Calculated properties

[PBE+D3(BJ)] TaWSe4 (Pmmn, #59), uniaxial strain ∥ [001]: +1%: volume per atom = 20.7 A^3/atom
[PBE] Li2MnV3O8 (P6_3mc, #186): volume per atom = 10.0 A^3/atom
[MACE-MPA-0+D3(BJ) (machine-learned potential)] BeCd2HgSe4 (Pmm2, #25): volume per atom = 25.3 A^3/atom
[PBE] Na3In2Cl5 (C2/m, #12): volume per atom = 27.2 A^3/atom